DFT results

## CsFeScTe₃ [P2₁/m]
r²SCAN+rVV10 results
net spin moment: 0.0 μB/atom